Simulation summary

## Ta2MoMn (P4/mmm), (110) surface, 4.4 Å film
r2SCAN meta-GGA results
vacuum work function: 4.62 eV

## SrAu₂ZnSn (100) surface (I4̄m2, no. 119), 8.8 Å slab
SG4 results
vacuum work function: 3.68 eV

## La3B2N4, (100) film, about 7 Å thick
HISS results
remark: doubtful: this k-mesh is coarse for a metal
vacuum work function: 2.84 eV

## Ti₆NO (101̄1) surface (P3̄1c, no. 163), 8.0 Å slab
DFT (PBEsol) results
vacuum work function: 3.27 eV

## CrRh2 (P63/mmc), (10-10) surface, 4.6 Å film
GAM results
remark: doubtful
vacuum work function: 4.51 eV

## MgNbRuAl (110) surface (F4̄3m, no. 216), 17.7 Å slab
DFT (PBEsol) results
vacuum work function: 4.21 eV

## La₃AuZn₂, (110)-oriented film, ca. 8 Å thick, outermost gold exchanged for mercury
mBEEF results
vacuum work function: 3.30 eV

## HfTiNbPd (110) surface (P4mm, no. 99), 4.6 Å slab
r2SCAN meta-GGA results
vacuum work function: 3.97 eV